(20-1) AuPd4B surface [#15] / RPBE (remark: on (20−1), next to Pd) / RPBE energy barrier for dissociative chemisorption of H2S(g): 0.06 eV / ΔE‡(H2S* dissociation, RPBE): 0.32 eV / H2S dissociation TS energy (RPBE): 0.058 eV
(101) Pd2NdGe surface [#62] / RPBE (remark: on (101), with the saddle 0.37 eV below the gas) / RPBE energy barrier for dissociative chemisorption of H2S(g): 0.00 eV
(110) In3ZnPd4 surface [#123] / RPBE (remark: on (110), next to Pd) / RPBE energy barrier for dissociative chemisorption of H2S(g): 0.44 eV / H2S dissociation TS energy (RPBE): 0.44 eV / RPBE dissociative adsorption energy of H2S (adjacent fragments): -0.22 eV
(0001) In2Pt3 surface [#194] / RPBE (remark: on (0001), next to Pt) / RPBE energy barrier for dissociative chemisorption of H2S(g): 0.42 eV / H2S dissociation TS energy (RPBE): 0.42 eV
(110) NiCaGe2 surface [#63] / the study of a molecule's splitting in DFT (RPBE, on a path from the gas that only a learned potential relaxed) (remark: on (110)) / RPBE energy barrier for dissociative chemisorption of H2S(g): 0.00 eV
(001) 2H AlCu3 martensite surface / RPBE (remark: on (001), next to Cu) / RPBE energy barrier for dissociative chemisorption of H2S(g): 0.45 eV / H2S dissociation TS energy (RPBE): 0.45 eV / RPBE dissociative adsorption energy of H2S (adjacent fragments): -0.55 eV
(211) Pd2RaP4 surface [#139] / RPBE (remark: on (211), S next to Ra, H to P) / RPBE energy barrier for dissociative chemisorption of H2S(g): 0.09 eV / ΔE‡(H2S* dissociation, RPBE): 0.33 eV / H2S dissociation TS energy (RPBE): 0.092 eV / RPBE dissociative adsorption energy of H2S (adjacent fragments): 0.02 eV
(114) ZnAu3Pd4 surface [#139] / RPBE (remark: on (114), with the saddle 0.08 eV below the gas) / RPBE energy barrier for dissociative chemisorption of H2S(g): 0.00 eV